HSE06-D3//r2SCAN+rVV10 predicts that OH adsorbed on amorphous SiO2 with 2.1 OSiMe3 and 2.1 OH per nm² (coverage 0.69 per nm², intact) (remark: not checked against measurements; distant slab atoms move, so it may depend on the cell's size; one small patch, and a learned potential made the glass; the surface is metastable, as it has a lower form) has an adsorption energy (negative if bound) of -0.05 eV.